Computed values

When VAl₃ in I4/mmm, no. 139 (D0₂₂, shear (010)/[100], all other stress components relaxed) is calculated with RPBE (remark: the same calculation in r2SCAN missed its lab check), the theoretical strength in shear τ_th (first local maximum of the Cauchy stress) is 20.9 GPa.